First-principles data

With NEVPT2, we obtain for brannerite-type zinc metavanadate an E(³T_2) of Ni²⁺ of 0.97 eV, a ³T1(F) crystal-field transition energy of divalent nickel of 1.68 eV and a Ni²⁺ ³T_1(P) band position of 3.31 eV.

Calculations on MgAs2O6 [P-31m] with NEVPT2 yield an E(³T_2) of Ni²⁺ of 0.73 eV, a ³T1(F) crystal-field transition energy of divalent nickel of 1.25 eV and a Ni²⁺ ³T_1(P) band position of 2.98 eV.